- S8V9 (P1, no. 1), temperature: 300 K: r²SCAN frequency below which heat is carried in 100 nm grains (50%) 78 cm-1, frequency below which heat is carried in 100 nm grains (90%) 157 cm-1
- Ca3Al2P4 (C2/c), electrons: HSE06 + SOC highest power factor over relaxation time (with a coefficient of at least 100 microvolt per K, 300 K) 4.4 ×10¹⁰ W/(m K² s)
- D019 Co3W (P6_3/mmc, no. 194): r²SCAN thermal pressure at 300 K (a) 6.5 MPa/K, thermal pressure at 300 K (b) 6.5 MPa/K, thermal pressure at 300 K (c) 6.2 MPa/K
- ZnCr5S8 (I-4m2): r²SCAN energy of formation -1.03 eV/atom
- BaO3Si (P2_12_12_1, no. 19), holes: r²SCAN + SOC (remark: The holes are so heavy that they may hop rather than move in bands, which the calculation assumes) Seebeck coefficient at 900 K (doping 1e+18 per cm³) 862 μV/K, Seebeck coefficient at 900 K (doping 1e+19 per cm³) 664 μV/K, Seebeck coefficient at 900 K (doping 1e+20 per cm³) 465 μV/K, Seebeck coefficient at 900 K (doping 1e+21 per cm³) 267 μV/K
- O5Sb2Sr2 (Pnma, no. 62), temperature: 600 K: r²SCAN frequency below which heat is carried in 100 nm grains (50%) 47 cm-1, frequency below which heat is carried in 100 nm grains (90%) 177 cm-1
- In2S3 (I4_1md, no. 109): r²SCAN and r²SCAN+rVV10 (remark: signs depend on the cell's orientation) Pockels coefficient (r33) -2.54 pm/V, Pockels coefficient (r51) -0.73 pm/V, Pockels coefficient (r13) 0.32 pm/V
- AlB2Li3O6 (P-1, no. 2), temperature: 300 K: r²SCAN lattice thermal conductivity within one 100 nm grain (a) 5.2 W/(m K), lattice thermal conductivity within one 100 nm grain (b) 2.6 W/(m K), lattice thermal conductivity within one 100 nm grain (c) 3.3 W/(m K)